First-principles data

| Formula | Space group | System | Method | Calculated electronic band gap [eV] |
|---|---|---|---|---|
| trigonal Ge5SnS5Te | No. 156 | -1.2% biaxial strain in the (0001) plane | HSE06 | 0.26 |